Computed values

Ru5NbTa2Ti2 in P4/mmm; DFT (PBEsol); electronic density of states near the Fermi level (within about 0.2 eV) 0.577 states/eV per atom; arithmetic mean of the Voigt and Reuss shear moduli 97.93 GPa; Hill-averaged Young's modulus 259.0 GPa; elastic tensor component C11 429.2 GPa; elastic tensor component C12 140.3 GPa; elastic tensor component C13 165.6 GPa
Ta2Nb4As3P3 in C2, neutral P-on-As antisite (next to 4 Nb and 2 Ta), 36-atom cell; DFT (r2SCAN); calculated energy of the lowest unoccupied state relative to the highest occupied state 0.000 eV